{"compound": "bixbyite In2O3", "space_group": "Ia-3", "system": "pair made of Zn replacing In and N replacing O, charge -1, spin 1/2, on the In site with 6 O at a mean 2.19 Å, about C1 symmetry, nucleus: In with 1 N at 2.11 Å and 5 O at 2.20 to 2.23 Å, 2.11 Å from the atom with the most spin", "method": "PBEsol on HSE06 geometries", "quadrupole coupling eQVzz/h of ¹¹⁵In [MHz]": -204, "net spin on the atom (in its Voronoi cell) [electrons]": -0.006}